Simulation summary

At the LAK with a full core hole on r²SCAN geometries level, an O atom (neighbours Zn at 1.94 Å (which has 4 O), Zn at 1.97 Å (4 O), In at 2.13 Å (6 O); 2.43 Å from the defect) at an O vacancy (charge +2; the missing O was bonded to 4 In; nearest metals In at 2.1 Å, In at 2.3 Å, In at 2.3 Å, In at 2.6 Å and Zn at 3.0 Å) in amorphous In-Zn oxide (In:Zn = 1:1) (remark: such values missed their lab check; a learned potential made the glass) shows a shift of the onset of the O K-edge absorption (relative to the same atom without the defect) of -0.62 eV and a shift of the centroid of the O K-edge absorption (relative to the same atom without the defect) of -0.16 eV.
According to scalar-relativistic r²SCAN, the Ru + Cs system (two neutral atoms in free space) (lowest electronic state found, unrestricted calculation) has a net number of unpaired spins (0.35 Å apart) of 1, a net number of unpaired spins (0.4 Å apart) of 1, a net number of unpaired spins (0.45 Å apart) of 1, a net number of unpaired spins (0.5 Å apart) of 1, a net number of unpaired spins (0.6 Å apart) of 1 and a net number of unpaired spins (0.7 Å apart) of 1.